Simulation summary

rhombohedral Zn$_2$Mg$_2$BeTe$_5$ (R3m, #160), +1.2% uniaxial strain along [1-100]
functional: DSH
calculated electronic band gap: 3.10 eV

Ba2TlSbO6 (I4/m), at 12 GPa
functional: HSE12s+SOC
calculated electronic band gap: 2.47 eV

spinel Ge$_3$N$_4$, -2% uniaxial strain along [001]
functional: DFT-HSE06
calculated electronic band gap: 3.29 eV

PtAlSn (F-43m)
functional: DFT-HSE06
calculated electronic band gap: 0.00 eV

monoclinic Cu$_3$Pt$_2$ (C2/m, #12)
functional: DFT-HSE06
calculated electronic band gap: 0.00 eV

orthorhombic Ni$_6$VTa (Cmmm, #65)
functional: HISS
calculated electronic band gap: 0.00 eV

hexagonal Cu$_2$Ca$_2$AsSb (P$\bar{6}$m2, #187), +2.4% biaxial strain in the (10-10) plane, other dimensions held
functional: DFT-HSE06
remark: doubtful
calculated electronic band gap: 0.26 eV

trigonal HgCd$_2$Se$_2$Te (P3m1, #156)
functional: DFT-HSE06
calculated electronic band gap: 0.44 eV

chalcopyrite ZnGeAs$_2$
functional: evGW0@r2SCAN
calculated electronic band gap: 1.22 eV
experimental value: band gap 1.15 eV (chalcopyrite, 300 K)

Hf2Sn2PtS10 (P-3m1)
functional: DD-r2SCANH
calculated electronic band gap: 1.75 eV

orthorhombic ThCa$_2$S$_4$ (Cmmm, #65), -3% uniaxial strain along [001]
functional: PBE0+SOC
calculated electronic band gap: 3.91 eV

Zr2V3Al (R-3m)
functional: PBEsol+DMFT
calculated electronic band gap: 0.00 eV